First-principles data

- BaSrRu2O6 (Imm2, No. 44): PBEsol electronic DOS in a window of about ±0.2 eV centered on the Fermi energy 0.508 states/eV per atom, spin polarisation of the electronic states near the Fermi level -11.16 %
- GaP (P4/mmm, No. 123): SCAN electronic DOS in a window of about ±0.2 eV centered on the Fermi energy 0.464 states/eV per atom, mean carrier speed at the Fermi energy 12.10 10⁵ m/s
- ScFeTe3 (Pm-3m, No. 221): LDA electronic DOS in a window of about ±0.2 eV centered on the Fermi energy 1.444 states/eV per atom, spin polarisation of the electronic states near the Fermi level -48.00 %, maximum local spin moment 1.201 μ_B
- Pt2AgZn (Pmmm, No. 47), -2% biaxial strain in the (100) plane: PBEsol electronic DOS in a window of about ±0.2 eV centered on the Fermi energy 0.331 states/eV per atom, mean carrier speed at the Fermi energy 8.129 10⁵ m/s, strain-induced change in total energy 10.66 meV atom⁻¹, ⟨σ_∥⟩ (tension positive) -5.741 GPa
- InBi (Fm-3m, No. 225): PBE+D3 electronic DOS in a window of about ±0.2 eV centered on the Fermi energy 0.665 states/eV per atom, mean carrier speed at the Fermi energy 10.55 10⁵ m/s
- NbSnTe4 (P2/m): LDA electronic DOS in a window of about ±0.2 eV centered on the Fermi energy 0.475 states/eV per atom
- L12 Pt3In (Pm-3m, No. 221): PBEsol electronic DOS in a window of about ±0.2 eV centered on the Fermi energy 0.775 states/eV per atom, mean carrier speed at the Fermi energy 3.858 10⁵ m/s
- HfTi2N3 (P-3m1, No. 164): LDA (VWN) electronic DOS in a window of about ±0.2 eV centered on the Fermi energy 0.356 states/eV per atom
- D022 TiAl3 (I4/mmm, No. 139), at 4.5 GPa: LDA electronic DOS in a window of about ±0.2 eV centered on the Fermi energy 0.413 states/eV per atom, mean carrier speed at the Fermi energy 4.712 10⁵ m/s
- FeB-type HfSi (Pnma): r2SCAN electronic DOS in a window of about ±0.2 eV centered on the Fermi energy 0.194 states/eV per atom
- CoNi2Si6 (P-3m1, No. 164): LDA electronic DOS in a window of about ±0.2 eV centered on the Fermi energy 0.198 states/eV per atom
- PdNi3 (Cmmm, No. 65), -3.6% biaxial strain in the (100) plane: PBE electronic DOS in a window of about ±0.2 eV centered on the Fermi energy 1.508 states/eV per atom, spin polarisation of the electronic states near the Fermi level -75.28 %, maximum local spin moment 0.744 μ_B
- CaHfNi4Si4 (C2/m, No. 12), +1% uniaxial strain along [100]: PBEsol electronic DOS in a window of about ±0.2 eV centered on the Fermi energy 0.630 states/eV per atom, strain-induced change in total energy 0.722 meV atom⁻¹, uniaxial stress (tension positive) 1.690 GPa
- HfCoSiGe (Pm, No. 6): PBE electronic DOS in a window of about ±0.2 eV centered on the Fermi energy 0.510 states/eV per atom
- MnNbP2 (P-3m1, No. 164): revPBE electronic DOS in a window of about ±0.2 eV centered on the Fermi energy 0.562 states/eV per atom, mean carrier speed at the Fermi energy 3.154 10⁵ m/s, spin polarisation of the electronic states near the Fermi level -15.96 %, maximum local spin moment 2.137 μ_B
- YPb2PS6 (Fm-3m): PBE electronic DOS in a window of about ±0.2 eV centered on the Fermi energy 0.346 states/eV per atom
- MnTe (P6_3/mmc, No. 194), -1% biaxial strain in the (0001) plane: PBEsol (remark: doubtful) electronic DOS in a window of about ±0.2 eV centered on the Fermi energy 0.409 states/eV per atom
- β-brass (CuZn) (Pm-3m, No. 221): PBE+D3(BJ)+SOC electronic DOS in a window of about ±0.2 eV centered on the Fermi energy 0.242 states/eV per atom, mean carrier speed at the Fermi energy 13.57 10⁵ m/s
- Si4GeCSn2 (Cm, No. 8), +1.5% biaxial strain in the (001) plane, other dimensions held: r2SCAN electronic DOS in a window of about ±0.2 eV centered on the Fermi energy 0.082 states/eV per atom, strain-induced change in total energy 5.690 meV atom⁻¹, ⟨σ_∥⟩ (tension positive) 2.896 GPa
- A-site-ordered perovskite BaLaCo2O6: r2SCAN electronic DOS in a window of about ±0.2 eV centered on the Fermi energy 0.464 states/eV per atom, spin polarisation of the electronic states near the Fermi level -55.38 %, maximum local spin moment 1.967 μ_B
- In2GaAlSe6 (R3, No. 146): PBEsol (remark: doubtful) electronic DOS in a window of about ±0.2 eV centered on the Fermi energy 0.014 states/eV per atom
- TaNb3C2N2 (C2/m), +1.5% biaxial strain in the (100) plane: PBE electronic DOS in a window of about ±0.2 eV centered on the Fermi energy 0.361 states/eV per atom, strain-induced change in total energy 7.760 meV atom⁻¹, ⟨σ_∥⟩ (tension positive) 7.610 GPa
- SrNbSbS6 (P312, No. 149), -3% uniaxial strain along [0001]: LDA (remark: doubtful) electronic DOS in a window of about ±0.2 eV centered on the Fermi energy 0.137 states/eV per atom
- Heusler Rh2CuSn (Fm-3m, No. 225): PBE electronic DOS in a window of about ±0.2 eV centered on the Fermi energy 0.414 states/eV per atom, mean carrier speed at the Fermi energy 5.020 10⁵ m/s
- Sn3Ge3Si4 (Imm2, No. 44), +1.5% uniaxial strain along [010], other dimensions held: LDA electronic DOS in a window of about ±0.2 eV centered on the Fermi energy 0.065 states/eV per atom, strain-induced change in total energy 2.226 meV atom⁻¹, uniaxial stress (tension positive) 1.881 GPa
- Sr2TiNbO6 (P4/mmm), at 4 GPa: PBE electronic DOS in a window of about ±0.2 eV centered on the Fermi energy 0.196 states/eV per atom
- HfTaNb2C4 (P-6m2, No. 187): PBE electronic DOS in a window of about ±0.2 eV centered on the Fermi energy 0.311 states/eV per atom
- 1T-MoTe2: WC electronic DOS in a window of about ±0.2 eV centered on the Fermi energy 0.391 states/eV per atom, mean carrier speed at the Fermi energy 3.351 10⁵ m/s
- PtNi3GeSi3 (Pm, No. 6): r2SCAN electronic DOS in a window of about ±0.2 eV centered on the Fermi energy 0.287 states/eV per atom
- CrMnSb2 (Pnnm, No. 58), on the lattice of CrMnAs2: LDA electronic DOS in a window of about ±0.2 eV centered on the Fermi energy 0.942 states/eV per atom, spin polarisation of the electronic states near the Fermi level -28.40 %, maximum local spin moment 1.746 μ_B
- Pb4SiGe5 (Imm2): r2SCAN electronic DOS in a window of about ±0.2 eV centered on the Fermi energy 0.137 states/eV per atom
- PtCo3Si4 (Amm2, No. 38), +1% biaxial strain in the (010) plane: PBEsol electronic DOS in a window of about ±0.2 eV centered on the Fermi energy 0.598 states/eV per atom, spin polarisation of the electronic states near the Fermi level -21.36 %, maximum local spin moment 0.419 μ_B, strain-induced change in total energy 1.778 meV atom⁻¹, ⟨σ_∥⟩ (tension positive) 2.683 GPa